[DD-PBE0 on HSE06 geometries] cubic In2O3, Fe_In, charge +1, spin 2, on the In site with 6 O at a mean 2.19 Å, about C2 symmetry, nucleus: In with 6 O at 2.12 to 2.39 Å, 3.85 Å from the atom with the most spin, mean of 2 alike: C_Q(¹¹⁵In) = 250 MHz, atomic spin population (Voronoi partitioning) = 0.003 electrons
[HSE06] InGaZnO4 (space group No. 10), F_i, Ga and Zn ordered in rows, charge +2, spin 3/2, about Cs symmetry, nucleus: In with 6 O at 2.14 to 2.25 Å, 6.61 Å from the atom with the most spin, mean of 2 alike (remark: the sign means little, as η is near 1): C_Q(¹¹⁵In) = 145 MHz, electric field gradient asymmetry parameter = 0.90